Q: What does DFT (PBEsol) give for Pb4Se2STe (Cmmm) (remark: without LO-TO splitting)?
A: The highest zone-center phonon frequency is 168 cm⁻¹.

Q: What does DFT-LDA give for Cd2MgO3 (P-3m1)?
A: The volume is 11.3 Å³ per atom.

Task: estimate the PET-OMat-S (machine-learned potential) result for FeNiF6 (R-3) (remark: without LO-TO splitting).
Answer: highest zone-center phonon frequency 610 cm⁻¹

Q: What does PET-OMat-S (machine-learned potential) give for La3SbBiAs (C2/c)?
A: The bulk modulus is 53 GPa.

Q: What does DFT (PBEsol) give for Rh2ScCa (P4/mmm) (remark: doubtful)?
A: The density of states within about 0.2 eV of the Fermi level is 0.402 states/eV per atom and the mean Fermi velocity is 6.276 10⁵ m/s.

Q: What does DFT (PBEsol) give for ZrTi2Sr3O9 (P-3m1)?
A: The shear modulus (Hill average) is 104.6 GPa, the Young's modulus (Hill average) is 261.9 GPa, the elastic constant C11 is 312.4 GPa, the elastic constant C12 is 107.2 GPa and the elastic constant C13 is 113.2 GPa.

Q: What does r2SCAN meta-GGA give for Li4AgCl5 (R3m) (+2% uniaxial strain along [1-100], other dimensions held)?
A: The lowest optical phonon at the zone centre (negative if imaginary) is 20.55 cm⁻¹, the mean electronic relative permittivity is 2.591 and the long-wavelength refractive index (mean over directions) is 1.610.

Task: estimate the r2SCAN meta-GGA result for SnHgAg2S3Se (Cm) (-1% strain applied along the [010] axis).
Answer: volume 25.4 Å³ per atom

Q: What does DFT (PBEsol) give for RuTiC (Pmn21)?
A: The electron-phonon coupling constant λ is 0.430 and the electrons' mean free path at 300 K is 3.084 nm.

Task: estimate the vdW-DF3-opt1 result for WBaS4 (I41/a).
Answer: calculated band gap 1.40 eV

Task: estimate the LDA+SOC result for CuIn2AsTe2 (I-4m2).
Answer: formation energy -0.20 eV per atom

Q: What does DFT (PBEsol) give for ZnCd4Te5 (Imm2)?
A: The formation energy is -0.38 eV per atom.

Q: What does DFT (PBEsol) give for NiCoB2 (Amm2) (under 12 GPa pressure)?
A: The density of states within about 0.2 eV of the Fermi level is 0.487 states/eV per atom, the mean Fermi velocity is 3.441 10⁵ m/s, the Drude plasma energy (mean over directions) is 5.044 eV and the resistivity times mean free path, ρλ (mean over directions) is 7.724 10⁻¹⁶ Ω m².

Task: estimate the r2SCANh result for hawleyite (CdS) (+3% shear, axes [110] and [001]).
Answer: calculated smallest direct gap 2.051 eV
As measured, unstrained CdS (sphalerite, F-43m) has a band gap of 2.4 eV.

Task: estimate the DFT (PBEsol) result for In3GaP2Sb2 (C2/m) (on the lattice of In3GaAs2Sb2) (remark: without LO-TO splitting).
Answer: highest zone-center phonon frequency 201 cm⁻¹

Q: What does DFT (PBEsol) give for Ca2ZnIn3 (Cm) (remark: without LO-TO splitting)?
A: The highest zone-center phonon frequency is 181 cm⁻¹.

Q: What does HSEsol give for V3Ba2O9 (P21)?
A: The calculated band gap is 2.69 eV.

Task: estimate the HISS+SOC result for InCuAgMg (F-43m).
Answer: calculated band gap 0.00 eV

Task: estimate the OFR2 result for ringwoodite (Mg2SiO4).
Answer: formation energy -2.82 eV per atom
Experiment gives it a formation enthalpy of -2133 kJ/mol, or -3.1584 eV/atom (γ, 298 K).

Q: What does r2SCAN+D3(BJ)-ATM give for Al2WO6 (P-31m)?
A: The lowest optical phonon at the zone centre (negative if imaginary) is 265.7 cm⁻¹, the mean electronic relative permittivity is 4.833, the long-wavelength refractive index (mean over directions) is 2.198 and the birefringence (extraordinary less ordinary index) is 0.157.

Q: What does evGW@r2SCAN give for stannite CdCu2SiTe4 (I-42m)?
A: The calculated smallest direct gap is 1.200 eV.

Task: estimate the GW (G0W0 from r2SCAN) result for SnSi3 (P3m1).
Answer: calculated band gap 0.51 eV

Q: What does r2SCAN meta-GGA give for MnFe3Ta2 (R-3m)?
A: The density of states within about 0.2 eV of the Fermi level is 0.776 states/eV per atom, the spin polarisation near the Fermi level is 15.33 % and the largest spin moment on one atom is 2.280 μB.

Task: estimate the r2SCAN meta-GGA result for Cd6S3Se2Te (P-4m2).
Answer: formation energy -0.74 eV per atom

Q: What does HISS give for MgMoAu2 (P4/mmm) (on the lattice of MgMoIr2)?
A: The calculated band gap is 0.00 eV.

Task: estimate the DFT (PBEsol) result for WFr2OCl5 (I4mm) (under biaxial strain of +2% in the (001) plane) (remark: doubtful: the cell may not be fully relaxed; without LO-TO splitting).
Answer: highest zone-center phonon frequency 953 cm⁻¹

Q: What does DFT (PBEsol) give for Mg2Sr (Fd-3m) (remark: without LO-TO splitting)?
A: The highest zone-center phonon frequency is 249 cm⁻¹.

Task: estimate the HISS result for In2Zr6N (Fm-3m) (in the Ti6In2N lattice).
Answer: calculated band gap 0.00 eV

Q: What does DFT (PBEsol) give for Zn4SiGeO8 (F-43m)?
A: The formation energy is -1.77 eV per atom.

Q: What does HSE06 hybrid DFT give for GaSb (P42/mnm)?
A: The lowest optical phonon at the zone centre (negative if imaginary) is 14.31 cm⁻¹.

Task: estimate the mBEEF result for WNb2 (I4/mmm).
Answer: calculated band gap 0.00 eV

Task: estimate the r2SCAN meta-GGA result for ScInN2 (R3m).
Answer: mean electron effective mass 0.22 electron masses